{"formula": "Al3SnSr2", "sg": "R-3m, rhombohedral", "case": "Ca at the Sr position, 1 out of 8", "xc": "r2SCAN+D3(BJ)", "density of states within about 0.4 eV of the Fermi energy [states/eV per atom]": 0.386}
{"formula": "Cu3Au-type Mn3Sb(111) surface", "case": "film 8.7 angstroms in thickness", "xc": "HSE06", "E_vac − EF [eV]": 4.00}
{"formula": "CsHgInCl6", "sg": "P312", "case": "(11-20) surface, 10.1 Å film", "xc": "r2SCAN", "CBM depth below vacuum [eV]": 4.35}
{"formula": "Cd2HgMgTe4", "sg": "Pm, monoclinic", "case": "Cl at the Te position (next to 1 Cd, 2 Hg and 1 Mg), 1 out of 16", "xc": "GAM", "remark": "doubtful", "ΔE_sub [eV]": -0.90}
{"formula": "Ag3Co4Ir(11-20) surface", "sg": "P3m1, trigonal", "case": "film 6.7 angstroms in thickness", "xc": "HSE06", "calculated bandgap [eV]": 0.00}
{"formula": "Co7Ge6Hf4", "sg": "Im-3m, cubic", "case": "Ta at the Hf position, 1 out of 8", "xc": "HSE06", "ΔE_sub [eV]": 1.49}
{"formula": "BRbS3", "sg": "P2_1/c, monoclinic", "xc": "HISS", "calculated bandgap [eV]": 4.04}
{"formula": "tetragonal WO3", "sg": "P4/ncc", "case": "Fe substituting for W, 1 in 8", "xc": "r2SCAN", "total magnetic moment per cell [Bohr magnetons]": 4, "largest single-site spin moment (m_max) [Bohr magnetons]": 1.955}
{"formula": "Co2NiPt6(010) surface", "sg": "Fmmm, orthorhombic", "case": "film 22.5 angstroms in thickness", "xc": "r2SCAN+rVV10", "remark": "doubtful: it includes the strain energy of another functional's geometry", "specific surface energy [J/m^2]": 2.11}
{"formula": "Nb2S4Se2W", "case": "Sb at the Se position in a sheet, 1 out of 8", "xc": "r2SCAN", "ΔE_sub [eV]": 1.78}
{"formula": "Al2CuNi2Ti(010) surface", "sg": "Amm2, orthorhombic", "case": "film 4.2 angstroms in thickness", "xc": "r2SCAN+rVV10", "remark": "doubtful: it includes the strain energy of another functional's geometry", "specific surface energy [J/m^2]": 1.86}
{"formula": "Ir2Pt", "sg": "I4/mmm", "xc": "r2SCAN", "volume [A^3/atom]": 14.6}